Compound; Case; Functional; Remark; Result
Cl⁺ fragment ion production via e⁻ + SiCl₂(OH) → SiCl(OH) + Cl⁺ + 2e⁻ in the gas phase; -; PBE0-D3(BJ)//ωB97X-D3(BJ); not checked against measurements; thermochemical threshold at 0 K 15.84 eV
α-cristobalite SiO₂(101) with surface densities of 2.4 × 10^14 cm⁻² OSiMe3 and 2.4 × 10^14 cm⁻² OH; etch step (*O)Si(CH3)3 + HCl(g) → *OH + SiCl(CH3)3(g) (HCl breaking the last Si-O back bond), in-plane supercell area: 1.63 nm2; r2SCAN+rVV10; -; bond distance of the new O–H bond in the final state 0.96 Å
aqueous [Pt(OH)2(H2O)4]²⁺; octahedral, singlet; B3LYP-D4/C-PCM with no outer waters; -; "length of the Pt–O(H) bond 1.951 Å; shortest Pt–O(water) distance 2.020 Å; d_max(Pt–OH2) 2.101 Å"
Cu(111) (clean) vs. a-Al₂O₃ (7.2 OH nm⁻²); "initial uptake of HfCl4 after the inhibitor pyridine (100 Pa; a layer with a one-molecule gap in each cell wherever it stays), p_precursor = 10 Pa"; transition-state theory on optB88-vdW//r2SCAN+rVV10 (no better than guessing on published processes); "r2SCAN+rVV10 missed its lab check on sticking probabilities; first steps on ideal surfaces, not a film's selectivity; one patch of a glass that a learned potential made; the limits are for a further step that takes 1 s or no time; the slab has a lower form; this approach missed its lab check on selectivity; uptake on Al2O3 may be too high; uptake on Cu(111) is rough"; "lower limit of log10 r_uptake(Cu(111)) − log10 r_uptake(Al₂O₃) at 150 °C -8.1; lower limit of log10 r_uptake(Cu(111)) − log10 r_uptake(Al₂O₃) at 250 °C -9.6; lower limit of log10 r_uptake(Cu(111)) − log10 r_uptake(Al₂O₃) at 350 °C -10.6; upper bound on log10 of the uptake-rate ratio, Cu(111) to Al₂O₃, at 150 °C 0.0; upper bound on log10 of the uptake-rate ratio, Cu(111) to Al₂O₃, at 250 °C 0.0; upper bound on log10 of the uptake-rate ratio, Cu(111) to Al₂O₃, at 350 °C 0.0"